Computed values

| Crystal | Symmetry | Functional | Lowest optical phonon at the zone centre (negative if imaginary) [cm⁻¹] |
|---|---|---|---|
| Pt7Sn | Fm-3m | GFN1-xTB (tight binding) | 66.68 |
| KGeNO | Pmmn | DFT-PBEsol | -365.1 |